DFT results

| formula | space group | case | theory | remark | isotropic ²⁹Si hyperfine coupling a [MHz] | axial ²⁹Si hyperfine coupling b (A∥ = a + 2b) [MHz] |
|---|---|---|---|---|---|---|
| diamond cubic silicon | - | defect pair of a F interstitial and a substitutional Zn dopant, charge +1, spin 1, about Cs symmetry, nucleus: Si with 4 Si at 2.34 to 2.36 Å, 3.68 Å from the atom with the most spin | HSE | the ground state is unsure; not fully relaxed; sensitive to the k-mesh; the isotropic part lacks core polarization | -8.03 | -3.03 |
| 4H-silicon carbide | No. 186 | defect pair of a N interstitial and a N interstitial, 4H polytype, charge +1, spin 1/2, about C1 symmetry, nucleus: Si with 4 C at 1.85 to 1.90 Å, 2.78 Å from the atom with the most spin | DD-PBE0 on HSE06 geometries | this charge is never the stable one; the isotropic part lacks core polarization | -106 | -14.3 |
| alpha-quartz SiO2 | P3221 | vacancy of Si next to interstitial H, charge 0, spin 1/2, about C1 symmetry, nucleus: Si with 4 O at 1.61 to 1.62 Å, 3.11 Å from the atom with the most spin | r2SCAN on HSE06 geometries | the isotropic part lacks core polarization | 0.10 | -0.42 |
| Si2N2O | Cmc21 | O on N's site, charge 0, spin 1/2, about C1 symmetry, nucleus: Si with 1 O at 1.62 Å and 2 N at 1.75 Å, with the most spin | r2SCAN on HSE06 geometries | this charge is never the stable one; the isotropic part lacks core polarization | -999 | -59.2 |
| beta-Si3N4 | P63/m | interstitial Ti, charge +1, spin 3/2, about S6 symmetry, nucleus: Si with 4 N at 1.73 to 1.74 Å, 4.53 Å from the atom with the most spin, mean of 6 alike | DD-PBE0 on HSE06 geometries | the isotropic part lacks core polarization | -0.65 | 0.13 |